First-principles data

tetragonal gallium antimonide (GaSb) (P4/mmm, #123), (110) facet, 5.8-Å-thick slab | PBE | surface energy: 0.23 J/m²
tetragonal Ni2YSi2 (I4/mmm, #139), (100) facet, 4.0-Å-thick slab | PBE | surface energy: 1.73 J/m²